When Ba4Ir3O10 (Cmce) is calculated with r2SCAN, the total spin magnetic moment with spin-orbit coupling is 0.52 μB per formula unit.
When Ca4IrO6 (R-3c) is calculated with r2SCAN, the total spin magnetic moment with spin-orbit coupling is 0.87 μB per formula unit.